* hcp Ru(0001) / Si-terminated fluorite NiSi2(111) junction, lower crystal first, 13:7 ratio of surface cells, max. strain 1.7%, 5° between close-packed directions of adjacent crystals: RPBE (remark: the same calculation in r2SCAN missed its lab check; an idealized interface) W$_{adh}$, NiSi$_2$ on Ru 3.00 J/m^2
* HfO$_2$ in the orthorhombic Pbcn structure with 3.12% Ba on the cation sublattice and 1.56% charge-compensating vacancies on the O sublattice, in-plane cell vectors of the polar phase's (001) plane scaled by +1% biaxial strain, own orientation of lowest energy, one special quasi-random Hf$_{31}$BaO$_{63}$ cell: r2SCAN+rVV10 (remark: not checked against measurements) theoretical energy gap (counting any defect levels) 4.5 eV
* gas-phase reaction YCp2Et → YCp2 + Et: ωB97M-V//PBE0-D3(BJ) (remark: not checked against measurements) bond-breaking enthalpy at 298 K 285.9 kJ mol⁻¹, reaction Gibbs free energy at 298 K and 1 bar 231 kJ mol⁻¹, reaction Gibbs free energy at 500 K and 1 bar 192 kJ mol⁻¹, reaction Gibbs free energy at 700 K and 1 bar 155 kJ mol⁻¹
* amorphous SiO2 with 4.1 OH per nm², 1,3-diisopropylimidazol-2-ylidene adsorbed, 1.45 nm² cell: HSE06-D3(BJ)//r2SCAN+rVV10 (remark: not checked against measurements; one patch of a glass that a learned potential made; the slab has a lower form) molecular ΔE$_{ads}$ (negative for binding) -1.73 eV